Simulation summary

InCo2Zr2 (P4/mbm) / DFT (PBEsol) / N(E) within ~0.4 eV of EF: 0.980 states/eV per atom
BiSb3Se4Te2 (Pm), sheet, 2 layers / HSE06@PBE (remark: doubtful) / conduction band minimum below the vacuum level: 4.56 eV
AlGaAs2 (P1), Sn-on-Al substitution (Sn_Al) (site 1 of 3), 1/6 substitution / PET-OMat-S (machine-learned potential) / substitution energy: 1.23 eV
GaAl3Cd2S8 (C2) / WC / calculated band gap: 2.45 eV
Li3Sb (Fm-3m), (110) surface, 6.9 Å film / DFT (PBE) / IP: 4.08 eV [experiment: Li3Sb (α, Na3As type, P63/mmc): ionisation energy = 3.9 eV (photoemissive threshold)]
Al6Ag (C2/m) / TPSS / N(E) within ~0.4 eV of EF: 0.381 states/eV per atom
PtZrSi(001) surface (Pnma), 7.5 Å thin film / DFT (PBEsol) / calculated band gap: 0.00 eV
Ti2ZrN3(10-10) surface (P-3m1), 5.3 Å thin film / DFT (PBE) (remark: doubtful: it includes the strain energy of another functional's geometry) / surface energy σ: 2.68 J/m2
Sn2PtSSe5 (Cm), sheet, 2 layers / r2SCAN+D3(BJ) (remark: doubtful) / IP: 6.16 eV
NaH6TeO6F (R3), neutral H vacancy (site 1 of 2), 30-atom cell, from the pure elements / DFT-LDA (remark: doubtful: it includes the strain energy of another functional's geometry) / E_form: 3.70 eV
β-Ge3N4 (P63/m) / PET-OMAD-S (machine-learned potential) / average volume per atom: 12.4 Å³ per atom
In2Ga2As3Sb (R3m), (11-20) surface, 6.4 Å film / DFT (PBEsol) / average nearest-neighbor distance: 2.538 angstrom / distance between the top and bottom atomic planes of the slab: 4.880 angstrom / shortest interatomic contact: 2.424 angstrom
Ni2LaB2C(100) surface (I4/mmm), 7.5 Å thin film / DFT (PBEsol) / work function φ: 3.86 eV
MoSSe (Cm), I-on-S substitution (I_S) (site 4 of 4), 1/8 substitution / rev-vdW-DF2 (remark: doubtful: it includes the strain energy of another functional's geometry) / substitution energy: 2.01 eV
Ti3HfO8 (C222), N-on-O substitution (N_O) (site 2 of 3), 1/24 substitution / DFT-LDA / maximum spin magnetic moment on a single atom: 0.688 Bohr magnetons
CoRu3(100) surface (Imm2), 4.0 Å thin film / DFT (PBEsol) / magnetic moment per atom: 0.45 μB per atom
Ga5AlN4P2 (P3m1) / DFT (PBE) / lattice constant a: 3.413 angstrom / cell length c: 17.05 angstrom
LiBi (P4/mmm) / PET-MAD-S 1.6 (machine-learned potential) / formation energy per atom: -0.41 eV atom⁻¹
AlMn2B2 MAB phase(100) surface, 4.3 Å thin film / DFT (PBEsol) / surface energy σ: 3.48 J/m2
TaWMoP3 (P3m1), S substituting for P (next to 3 Ta and 3 W), 1 in 12 / DFT (PBE) / substitution energy: 0.63 eV
NiBrI (R3m), neutral I interstitial (I_i), 24-atom simulation cell / rev-vdW-DF2 (remark: doubtful: the moment doesn't fit the electron count, so bands are partly filled on this k-mesh) / net spin magnetisation per cell: 2.076 Bohr magnetons / maximum spin magnetic moment on a single atom: 1.197 Bohr magnetons
Ti3ZrSi8 (Cm), neutral Ti vacancy (V_Ti) (site 1 of 2), 24-atom simulation cell / DFT (PBEsol) / average displacement of first-nearest-neighbor atoms away from the defect site: -0.067 angstrom / maximum displacement of a host atom from its unrelaxed position: 0.143 angstrom
Ir2PdZnB2 (Cc) / DFT (PBE) / calculated band gap: 0.00 eV
GaLiCl4 (C2/m) / PET-OMAD-S+D3(BJ) (machine-learned potential) / formation energy per atom: -1.46 eV atom⁻¹